{"formula": "tetragonal hafnium germanate", "sg": "I41/amd, no. 141", "xc": "GGA-PBEsol", "ΔHf [eV per atom]": -2.70}
{"formula": "(100) tetragonal SrMgPt2Sn surface", "sg": "I-4m2, no. 119", "case": "6.5 Å film", "xc": "TM", "electronic density of states near the Fermi level (within about 0.2 eV) [states/eV per atom]": 0.527}
{"formula": "H4MnPO5F", "sg": "P-1", "case": "neutral H vacancy (site 4 of 4), 24-atom cell", "xc": "r2SCAN+rVV10", "total spin moment per cell [Bohr magnetons]": 9, "largest single-site spin moment (m_max) [Bohr magnetons]": 4.395}
{"formula": "orthorhombic Mo5Cr3N8", "sg": "Pmm2, no. 25", "case": "neutral vacancy on the molybdenum sublattice (V_Mo) (site 3 of 4), 32-atom cell", "xc": "GGA-PBEsol", "electronic density of states near the Fermi level (within about 0.4 eV) [states/eV per atom]": 0.529}
{"formula": "zinc-blende ZnS", "sg": "F-43m", "case": "Au substituting for Zn, 3.7% Au", "xc": "HSE", "total spin moment per cell [Bohr magnetons]": 1, "largest single-site spin moment (m_max) [Bohr magnetons]": 0.267}
{"formula": "trigonal Ca2MnI6", "sg": "P-31m, no. 162", "case": "2D slab, 1 layer", "xc": "HSEsol", "largest single-site spin moment (m_max) [Bohr magnetons]": 4.712}
{"formula": "Fe6PtNi2", "sg": "C2/m", "case": "Al substituting for Pt, 1 in 4", "xc": "r²SCAN", "remark": "doubtful: the cells may differ in a second way, such as a distortion that only some of them made, so their differences needn't come from the stated change", "electronic density of states near the Fermi level (within about 0.4 eV) [states/eV per atom]": 0.687, "spin polarisation near the Fermi level [%]": -58.47, "total spin moment per cell [Bohr magnetons]": 73.9, "largest single-site spin moment (m_max) [Bohr magnetons]": 2.980}
{"formula": "(10-10) hexagonal Y3CBi surface", "sg": "P63/mmc, no. 194", "case": "17.5 Å film", "xc": "MVS", "electronic density of states near the Fermi level (within about 0.2 eV) [states/eV per atom]": 0.820}
{"formula": "trigonal Ca3Au4Zn2In2", "sg": "P-3m1, no. 164", "case": "neutral indium on the gold site (In_Au) (3-fold site), 33-atom cell, from the pure elements", "xc": "SevenNet-0 (machine-learned potential)", "defect formation enthalpy ΔHf [eV]": 0.68}
{"formula": "tetragonal Y2CoNi3Si3Ge", "sg": "P-4m2, no. 115", "xc": "optPBE-vdW", "remark": "doubtful: it includes the strain energy of another functional's geometry", "enthalpy of mixing ΔH_mix from the P-4m2 end members Y2CoNi3Ge4 and Y2CoNi3Si4 [meV/atom]": 7.906}
{"formula": "RbGaCr2O8", "sg": "C2/m", "xc": "DSH", "computed widest DOS gap near the Fermi level EF [eV]": 5.959, "computed electronic gap between occupied and empty levels [eV]": 5.959}
{"formula": "InGaSTe", "sg": "R3m", "case": "sheet, 2 layers", "xc": "rVV10", "mh* (harmonic average over directions) [m_e]": 1.858}